K2MgPu2Se6 (No. 12) by r2SCAN+rVV10 => mean Bader basin volume (K) 22.2 Å³, mean Bader basin volume (Mg) 6.4 Å³, mean Bader basin volume (Pu) 19.9 Å³, mean Bader basin volume (Se) 38.9 Å³
AlLiO6Si2 (No. 14) by DFT (r2SCAN) => distance to the next valence band 0.00 eV